At the r²SCAN+rVV10 level, the reaction Al-N + CH3OH → Al-OCH3 + H-N of one molecule with one Al-N bond in amorphous phase of AlN (at one 1.86 Å bond picked for a low transition state, with the attacked Al bonded to 4 N, and the leaving N to 4 Al at angles of 86°, 107° and 162° to the bond, before the molecule comes) (remark: a learned potential made the glass) shows a Bader charge of the attacked Al of 2.39 e and a Bader charge of the leaving N of -2.41 e.
At the hybrid DFT (HSE06) level, the point defect Ti_{C} in 3C-carborundum (F-43m, cubic) (+1 charge state, spin 1/2, Ti relaxed to an interstitial-like position next to its vacated site) (remark: from a small supercell, whose images affect the defect strongly) shows an on-site force constant of Ti (softest direction) of 12.2 eV/Å², an on-site force constant of Ti (intermediate direction) of 32.4 eV/Å² and an on-site force constant of Ti (stiffest direction) of 32.4 eV/Å².
At the hybrid DFT (HSE06) level, Mg_{Zn}-W_{In} in monoclinic indium gallium zinc oxide (P2/m, monoclinic) (Ga and Zn ordered in rows, charge +2, spin 1/2, on the In site with 6 O at a mean 2.19 Å, about C1 symmetry, nucleus: Ga with 5 O at 1.85 to 2.11 Å, 3.63 Å from the atom with the most spin) (remark: sensitive to the k-mesh; the isotropic part lacks core polarization) shows an isotropic ⁶⁹Ga hyperfine coupling a of 27.6 MHz and an axial ⁶⁹Ga hyperfine coupling b (A∥ = a + 2b) of 1.42 MHz.
According to r²SCAN molecular dynamics, one impact of a neutral 25 eV Cl atom on rearranged form of bare β-Si3N4(0001) (incident along the normal, aimed at a point 0.1 Å from the highest Si atom, on a line that passes 0.10 Å from Si 0.6 Å below the top and 1.66 Å from N at the top, slab at 0 K, depths below the host's highest atom, negative above it) (remark: one trajectory, not a mean) has a gain in potential energy (at 0.8 fs) of -0.27 eV, a gain in potential energy (at 6.1 fs) of -0.47 eV, a gain in potential energy (at 11.5 fs) of -0.75 eV, a gain in potential energy (at 16.8 fs) of 1.05 eV, a gain in potential energy (at 22.3 fs) of 13.92 eV and a gain in potential energy (at 29.6 fs) of 8.94 eV.
At the r²SCAN+rVV10//rev-vdW-DF2 level, the reaction Mo(CH2CHCH2)Cp(CO)2* → Mo(CH2CHCH)Cp(CO)2* + H* on Mo(110) precovered with 9.1 CO per nm² (surface cell area 1.75 nm²) (remark: the same calculation in rev-vdW-DF2 missed its lab check on clean surfaces' barriers; any barrier to entering the layer is left out) shows an energy of the transition state relative to the gas-phase reactant of -2.86 eV.
According to harmonic transition-state theory on rev-vdW-DF2, the reaction Ru(C2H5)Cp(CO)2* → Ru(C2H5)(CO)2* + (Cp)* on Ru(0001) precovered with 5.0 C2H5 per nm² (surface cell area 1.59 nm²) (remark: this method missed its lab check on clean surfaces' barriers; the layer rearranges into a higher form than its reference, and a lower one may exist; the search may have missed a lower arrangement of the layer; only an estimate, as no saddle converged; may be too fast, as any rise to the separated fragments isn't counted) has a log10 of the forward rate constant in s⁻¹ (200 °C) of -3.0, a log10 of the forward rate constant in s⁻¹ (300 °C) of 0.4, a log10 of the forward rate constant in s⁻¹ (400 °C) of 2.8 and a log10 of the reaction probability per collision from the gas (300 °C, if the layer doesn't block it) of -11.1.
According to RPBE//rev-vdW-DF2, SiHF3* → SiHF2* + F* on Si-terminated HfSi(210) (b < c < a) (remark: not checked against measurements) has a reaction energy (each species adsorbed separately) of -0.20 eV.
At the r²SCAN+rVV10 level, a free-standing (001) film of 6 cation layers cut from antipolar orthorhombic (Pbca) Hf0.5Zr0.5O2 (indexed on a 10.0 × 5.2 × 5.1 Å cell, Hf and Zr in alternate planes, bare, doped with 1 Sr for Hf and 1 O vacancy per 53 Å² cell, dopants in the outermost cation layer) (remark: not checked against measurements; the k-mesh can miss a band edge) shows an ionisation energy (face near the dopants) of 6.35 eV, an ionisation energy (far face) of 7.05 eV, an electron affinity (face near the dopants) of 2.44 eV, an electron affinity (far face) of 3.13 eV and a computed band gap (counting any surface states) of 3.91 eV.
At the DFT (r2SCAN) level, Si_{Hf}-Si_{Hf} in monoclinic hafnium(IV) oxide (P21/c, monoclinic) (M_tot = 1 μ_B at q = +1, M_tot = 0 μ_B at q = 0) (remark: the host also self-traps holes; from an extrapolated curve; such barriers missed their lab check, and real ones can be far lower) shows a classical capture barrier from the configuration-coordinate curves (hole capture at charge 0) of 0.15 eV and a Marcus capture barrier (hole capture at charge 0) of 0.18 eV.
At the hybrid DFT (HSE06) level, Nb_{Zr}-Vac_{O} in monoclinic zirconium(IV) oxide (P21/c, monoclinic) (charge -2, spin 1/2, on the O site with 4 Zr at a mean 2.21 Å, about C1 symmetry, nucleus: Zr with 7 O at 2.05 to 2.28 Å, 3.47 Å from the atom with the most spin) (remark: not checked against measurements) shows a quadrupole coupling eQVzz/h of ⁹¹Zr of -17.6 MHz and a field-gradient asymmetry η of 0.65.
According to B3LYP-D4/C-PCM with no outer waters, [Zn(C3H4N2)2(OH)(H2O)]⁺ in aqueous solution (distorted tetrahedral, singlet, ligand bound by 2 ring N, protonated at ring N ×2; ligand, in any protonation state: imidazole) has a highest harmonic wavenumber of 3822 cm-1.
According to RPBE ΔSCF on r²SCAN+rVV10 geometries, a C atom (bonded to 2 O and C) of intact adsorbed EtCOOH on (2×2) phase of fcc-site O on Ir(111) at 1/4 ML coverage (θ = 0.98 nm⁻²) (remark: not checked against measurements; at best metastable, as a reacted form is lower) has a core-level C 1s binding-energy shift (relative to C bonded to 2 O and C in gaseous EtCOOH, after adding the adsorbate-free surface's work function) of -1.78 eV.
According to hybrid DFT (HSE06), Be on Ga's site next to Hf on Ga's site in beta-Ga2O3 (C2/m) (in its lowest form at each charge) (remark: not checked against measurements) has a change in formation energy at a hydrostatic volume change of -1.5% (charge 0) of -20 meV, a change in formation energy at a hydrostatic volume change of +1.5% (charge 0) of 16 meV, a change in formation energy at -2% biaxial strain in the (001) plane (charge 0) of -16 meV, a change in formation energy at +2% biaxial strain in the (001) plane (charge 0) of 8 meV, a change in formation energy at -1% strain under uniaxial stress along [100] (charge 0) of 5 meV and a change in formation energy at +1% strain under uniaxial stress along [100] (charge 0) of -5 meV.
According to LAK on r²SCAN geometries, InP (F-43m) with Sn on 3.12% of the P sites (6.1×10²⁰ cm⁻³) (periodic array of neutral dopants, at the undoped r2SCAN+rVV10 lattice, no spin-orbit coupling) (remark: not checked against measurements; its carriers are neither clearly free nor bound; the valence band edge is ill-defined) has a mean energy of the majority-spin Sn p level in the valence band (above the valence band edge) of -0.05 eV, a bottom of the majority-spin Sn p level in the valence band (above the valence band edge) of -0.25 eV, a top of the majority-spin Sn p level in the valence band (above the valence band edge) of 0.13 eV, a filling of the majority-spin Sn p level in the valence band of 100 % and a share on Sn of the majority-spin Sn p level in the valence band of 27 %.
According to r²SCAN+rVV10, Re cluster with 3 atoms on Al(111) (remark: this method missed its lab check; reactions weren't searched for, so a lower one may exist) has an energy of a form that breaks surface bonds, relative to the lowest intact form of -3.05 eV.
At the LAK on r²SCAN geometries level, a Zn atom (neighbours O at 1.94, 2.04, 2.11 and 2.43 Å; H at 1.75 Å; nearest metal In at 3.07 Å; 1.75 Å from the defect) at an O vacancy with one H 3.4 Å away (charge -1; as H on metal; the missing O was bonded to 3 In and 1 Zn; the metals nearest to the vacant site are In at 1.7 Å, In at 2.0 Å, In at 2.4 Å, In at 2.5 Å and Zn at 3.7 Å) in amorphous In-Zn-O with In:Zn = 5:1 (remark: such values missed their lab check; a learned potential made the glass; the structure isn't a minimum in HSE06; it may ionize in a larger cell; metals trap two of the electrons, and in HSE06 such forms are almost never as stable as charge +1) shows a quadrupole coupling C_Q of ⁶⁷Zn of -22.8 MHz and a field-gradient asymmetry η of 0.81.
According to ωB97X-D3(BJ), the bimolecular gas-phase exchange SiBr4 + In(CH3)3 → SiBr3CH3 + In(CH3)2Br has a reaction entropy at 298 K and 1 bar of 1.9 J/(mol K) and a zero-point contribution to the reaction enthalpy of 6.4 kJ/mol.
According to DFT (r2SCAN), an ordered alloy with Ta on 1 of 16 W sites in W (Im-3m) (neutral W15Ta cell of symmetry Pm-3m, in tension along [100], other stresses relaxed) has a transverse strain (along [010], at 1% tensile strain) of -0.3 %, a transverse strain (along [010], at 2.5% tensile strain) of -0.6 %, a transverse strain (along [010], at 5% tensile strain) of -1.3 %, a transverse strain (along [010], at 7.5% tensile strain) of -2.0 %, a transverse strain (along [010], at 10% tensile strain) of -2.7 % and a transverse strain (along [010], at 12.5% tensile strain) of -3.5 %.
At the optB88-vdW//rev-vdW-DF2 level, atomic C adsorbed on Al-terminated D023-ZrAl3(110) (remark: the same calculation in rev-vdW-DF2 missed its lab check) shows a formation energy (against CH4(g) and H2(g)) of 1.88 eV.
At the HSE06 on r²SCAN geometries level, an In atom (bonded to 5 O; to 4 O without the defect; 2.66 Å from the defect) at interstitial H (charge +1; as a hydroxyl; nearest metals Zn at 2.4 Å, In at 2.7 Å, In at 2.7 Å, In at 2.8 Å and Zn at 2.9 Å) in amorphous oxide with a metal composition of In:Ga:Zn = 2:1:2 (remark: such values missed their lab check, which had only other elements; a learned potential made the glass) shows a quadrupole coupling C_Q of ¹¹⁵In of 93 MHz.
At the CCSD(T)//ωB97X-D3(BJ) level, the gas-phase oxidative addition PtCl2(CO)2 + GeH4 → PtH(GeH3)Cl2(CO)2 (remark: the same calculation in ωB97M-V missed its lab check on transition metals' reaction enthalpies) shows a reaction enthalpy at 298 K of 14.6 kJ/mol.
At the rev-vdW-DF2 level, AlI3 coadsorbed with a pre-existing acetylacetonate adlayer (2.5 acac per nm²) on an Al/Sc-terminated Al3Sc(111) slab (2.03 nm² cell, acac: acetylacetonate) (remark: this method missed its lab check on clean surfaces; the layer rearranges into a higher form than its reference, and a lower one may exist; an adsorbed state may be short-lived; the clean surface's cell may differ in width) shows a change in adsorption energy from the clean surface (positive if weaker) of 0.95 eV.
According to HSE06 on r²SCAN+rVV10 geometries, t-phase HfO2 (P42/nmc) doped with 12.5% La on the cation sublattice and charge-balanced by 3.12% O-site vacancies, the dopants filling neighbouring cation planes successively along the polar phase's a axis (Hf28La4O62 cell at its equilibrium lattice parameters) (remark: the same calculation in r2SCAN+rVV10 missed its lab check; the tetragonal cell is distorted, and is tetragonal only on average) has an energy relative to the polar Pca21 phase of -34.1 meV per formula unit.
According to PBEsol on r²SCAN geometries, an extra Pt atom in amorphous Al2O3 (mean over cells' lowest sites) (remark: not checked against measurements; a learned potential made the glass; charge or spin leaves the guest in some cells; an electronic state is unsure; this method may prefer other sites; inside a band) has a transition level above valence band (+4/+3) of -0.82 eV.
At the r²SCAN+rVV10//rev-vdW-DF2 level, the reaction CoCp(CO)2* → Co(cyclo[CCHCHCHCH])(CO)2* + H* on Co/Si-terminated CoSi(100) precovered with 5.1 CH3 per nm² (surface cell area 1.56 nm²) (remark: the same calculation in rev-vdW-DF2 missed its lab check on clean surfaces' barriers; the slab's lower magnetic state isn't used) shows an activation barrier from the adsorbed reactant of 0.18 eV, an energy of the transition state relative to the gas-phase reactant of -1.69 eV and an energy of the transition state less that on the clean surface, both relative to the gas of 0.74 eV.
At the rev-vdW-DF2 on r²SCAN+rVV10 geometries level, one NO molecule in amorphous SiO2 containing one OH for every six silicon atoms (simulated as Si36O75H6) (at one cell's bottleneck, in a ring of 6 Si and 6 O atoms, centred 1.96 Å from the nearest atom of the undisturbed glass, closest contact N to O 2.40 Å) (remark: not checked against measurements; the glass is a bond-switching model; the search can miss sites where the gas takes an electron or reacts) shows a barrier to permeation (highest point of the easiest path through the glass, relative to the free gas) of 1.09 eV and a barrier to diffusion (highest point of the easiest path through the glass, relative to the lowest site) of 1.40 eV.
At the RPBE//rev-vdW-DF2 level, the reaction Ti(CH3)(Cp)* → Ti(Cp)* + CH3* on Si/Ti-terminated C54-TiSi2(131) (axes a < b < c) shows an activation barrier from the adsorbed reactant of 1.05 eV.
At the PBEsol on HSE06 geometries level, La_{Hf}-Vac_{O} in ordered Hf0.5Zr0.5O2 (Pc, monoclinic) (polar orthorhombic phase, Hf and Zr in alternate (001) planes, charge -2, spin 1/2, on the O site with 2 Hf and 1 Zr at a mean 2.11 Å, about C1 symmetry, nucleus: Zr with 7 O at 2.04 to 2.33 Å, 6.19 Å from the atom with the most spin) (remark: hardly checked against measurements for such a metal; the orbital term is left out, and may be large; the isotropic part lacks core polarization) shows an axial ⁹¹Zr hyperfine coupling b (A∥ = a + 2b) of -3.29 MHz.
According to r²SCAN ΔSCF, Be_{B}-N_{B} in h-boron nitride (at the measured lattice, charge +1, atom: Be with 3 N at 1.52 to 1.62 Å, part of the defect) (remark: such values missed their lab check, which had only other elements; functionals differ on Be's initial-state shifts) has an initial-state part of the Be 1s shift (relative to Be on B's site at charge -1) of 2.82 eV and a final-state (screening) part of the Be 1s shift (relative to Be on B's site at charge -1) of -0.04 eV.
At the binary-encounter-Bethe (BEB) theory on G0W0 levels//ωB97X-D3(BJ) level, gaseous SbF (name: antimony monofluoride) (remark: this method missed its lab check) shows a peak total electron-impact ionization cross section of 5.62 Å².
At the r²SCAN on r²SCAN+rVV10 geometries level, a Cl atom (bonded to B; one of 2 alike) of intact adsorbed BCl3 on bare Ge(100), with buckled dimers (p(2×2)) (coverage 0.78 per nm²) (remark: partly dissociated, with a bond stretched by over 18%; at best metastable, as a reacted form is lower) shows a Bader charge of Cl (ground state) of -0.72 e, a Bader charge of Cl (with the core hole, counting its charge) of 0.02 e, an adsorbate's gain of Bader electrons with the core hole (which overstates the charge transfer) of 0.38 and a range of the initial-state Cl 2p3/2 shifts over the like atoms (highest less lowest) of 0.15 eV.
At the DFT-LDA level, the Co-decorated Σ9 [1-10] (221) symmetrical tilt GB in CsCl-type RuAl (Co on Ru sites) (solute coverage 1.25 atoms/nm²) shows a magnetic moment of the Co solute of 0.94 μB.